crystal; symmetry; case; theory; result
C8H8Br; #21; -; r2SCAN; "lowest plasma energy ħω_p over all polarisations 0.01 eV; plasma frequency anisotropy ω_p,mid/ω_p,max along the principal axes 0.67; integrated solar absorptance A_sol of an optically flat surface 38 %; visible light transmittance of a film 10 nm thick 95 %; plasmonic quality factor −ε_1/ε_2 at 633 nm 6.48; 633 nm reflectivity 64 %"
Sr2LaO3; #164; -; r2SCAN; "lowest plasma energy ħω_p over all polarisations 0.84 eV; plasma frequency anisotropy ω_p,mid/ω_p,max along the principal axes 1; integrated solar absorptance A_sol of an optically flat surface 60 %; visible light transmittance of a film 10 nm thick 89 %; plasmonic quality factor −ε_1/ε_2 at 633 nm 1.05; 633 nm reflectivity 45 %"
Au6Ge5S9; P2221; wavelength: 555, thickness: 200; r2SCAN+rVV10; "lowest plasma energy ħω_p over all polarisations 0.00 eV; plasma frequency anisotropy ω_p,mid/ω_p,max along the principal axes 0.91; 555 nm reflectivity 24 %; plasmonic quality factor −ε_1/ε_2 at 555 nm 0.00; L* 59; a* value 11"
Sr3LaO4; #221; wavelength: 555, thickness: 200; PBEsol; "lowest plasma energy ħω_p over all polarisations 3.78 eV; plasma frequency anisotropy ω_p,mid/ω_p,max along the principal axes 1; optical transmission window width above the lowest-energy plasmon 0.23 eV; 555 nm reflectivity 6 %; plasmonic quality factor −ε_1/ε_2 at 555 nm 0.00; L* 30"
Na2TlW2Mo2O12; #134; -; r2SCAN; "lowest plasma energy ħω_p over all polarisations 4.74 eV; plasma frequency anisotropy ω_p,mid/ω_p,max along the principal axes 1; integrated solar absorptance A_sol of an optically flat surface 49 %; visible light transmittance of a film 200 nm thick 9 %; plasmonic quality factor −ε_1/ε_2 at 555 nm 0.00; 555 nm reflectivity 7 %"
yttrium tetraboride (YB4); #127; -; r2SCAN; "lowest plasma energy ħω_p over all polarisations 2.88 eV; plasma frequency anisotropy ω_p,mid/ω_p,max along the principal axes 0.69; integrated solar absorptance A_sol of an optically flat surface 50 %; visible light transmittance of a film 10 nm thick 51 %; plasmonic quality factor −ε_1/ε_2 at 350 nm 0.00; 350 nm reflectivity 30 %"
WRe8C; Pmn21; wavelength: 633, thickness: 10; r2SCAN; "lowest plasma energy ħω_p over all polarisations 3.02 eV; plasma frequency anisotropy ω_p,mid/ω_p,max along the principal axes 0.97; 633 nm reflectivity 53 %; plasmonic quality factor −ε_1/ε_2 at 633 nm 0.00; L* 78; a* value 0.00"
Na2Ga11O17; R-3m; -; r2SCAN; "lowest plasma energy ħω_p over all polarisations 1.91 eV; plasma frequency anisotropy ω_p,mid/ω_p,max along the principal axes 1; integrated solar absorptance A_sol of an optically flat surface 74 %; visible light transmittance of a film 10 nm thick 98 %; plasmonic quality factor −ε_1/ε_2 at 633 nm 0.00; 633 nm reflectivity 2 %"
LiMgGa10O16; #20; wavelength: 633, thickness: 10; r2SCAN; "lowest plasma energy ħω_p over all polarisations 2.54 eV; plasma frequency anisotropy ω_p,mid/ω_p,max along the principal axes 0.94; optical transmission window width above the lowest-energy plasmon 4.28 eV; 633 nm reflectivity 2 %; plasmonic quality factor −ε_1/ε_2 at 633 nm 0.00; L* 23"
PtAu2Al6; #71; wavelength: 633, thickness: 10; PBEsol; "lowest plasma energy ħω_p over all polarisations 7.34 eV; plasma frequency anisotropy ω_p,mid/ω_p,max along the principal axes 0.98; optical transmission window width above the lowest-energy plasmon 0.00 eV; 633 nm reflectivity 83 %; plasmonic quality factor −ε_1/ε_2 at 633 nm 3.09; L* 75"
CaInO2; R-3m; -; r2SCAN; "lowest plasma energy ħω_p over all polarisations 0.71 eV; plasma frequency anisotropy ω_p,mid/ω_p,max along the principal axes 1; integrated solar absorptance A_sol of an optically flat surface 71 %; visible light transmittance of a film 10 nm thick 91 %; plasmonic quality factor −ε_1/ε_2 at 633 nm 0.00; 633 nm reflectivity 10 %"
Bi4In8Ga4O21; #8; wavelength: 633, thickness: 10; r2SCAN; "lowest plasma energy ħω_p over all polarisations 0.14 eV; plasma frequency anisotropy ω_p,mid/ω_p,max along the principal axes 1; optical transmission window width above the lowest-energy plasmon 0.24 eV; 633 nm reflectivity 7 %; plasmonic quality factor −ε_1/ε_2 at 633 nm 0.00; L* 46"
CaY3Te3I2; #156; -; r2SCAN+rVV10; "lowest plasma energy ħω_p over all polarisations 0.19 eV; plasma frequency anisotropy ω_p,mid/ω_p,max along the principal axes 1; integrated solar absorptance A_sol of an optically flat surface 53 %; visible light transmittance of a film 200 nm thick 10 %; plasmonic quality factor −ε_1/ε_2 at 555 nm 0.00; 555 nm reflectivity 7 %"
Ca3Sc4O8; Cmcm; -; r2SCAN; "lowest plasma energy ħω_p over all polarisations 0.48 eV; plasma frequency anisotropy ω_p,mid/ω_p,max along the principal axes 0.65; integrated solar absorptance A_sol of an optically flat surface 55 %; visible light transmittance of a film 10 nm thick 93 %; plasmonic quality factor −ε_1/ε_2 at 633 nm 0.79; 633 nm reflectivity 41 %"
Ti4Si2N7; #164; -; r2SCAN; "lowest plasma energy ħω_p over all polarisations 0.14 eV; plasma frequency anisotropy ω_p,mid/ω_p,max along the principal axes 1; integrated solar absorptance A_sol of an optically flat surface 45 %; visible light transmittance of a film 200 nm thick 9 %; plasmonic quality factor −ε_1/ε_2 at 555 nm 0.00; 555 nm reflectivity 7 %"
Lu5Zr2TiN8; R-3m; -; r2SCAN; "lowest plasma energy ħω_p over all polarisations 2.36 eV; plasma frequency anisotropy ω_p,mid/ω_p,max along the principal axes 1; integrated solar absorptance A_sol of an optically flat surface 50 %; visible light transmittance of a film 200 nm thick 2 %; plasmonic quality factor −ε_1/ε_2 at 555 nm 0.00; 555 nm reflectivity 16 %"